Calculated properties

LiZnP3O9 (P212121) / r2SCAN / mean Bader atomic volume of lithium: 3.0 Å³ / mean Bader atomic volume of zinc: 8.6 Å³ / mean Bader atomic volume of phosphorus: 2.8 Å³ / mean Bader atomic volume of oxygen: 14.8 Å³
Y2Ni3Zn (P63/mmc) / r2SCAN / mean Bader atomic volume of yttrium: 15.0 Å³ / mean Bader atomic volume of nickel: 16.6 Å³ / mean Bader atomic volume of zinc: 15.5 Å³
Ti5TaRh6 (Immm) / r2SCAN / mean Bader atomic volume of titanium: 9.4 Å³ / mean Bader atomic volume of tantalum: 15.3 Å³ / mean Bader atomic volume of rhodium: 19.2 Å³
NaIn2PaSe4 (P2/m) / r2SCAN+rVV10 / mean Bader atomic volume of sodium: 9.4 Å³ / mean Bader atomic volume of indium: 28.3 Å³ / mean Bader atomic volume of protactinium: 20.5 Å³ / mean Bader atomic volume of selenium: 34.4 Å³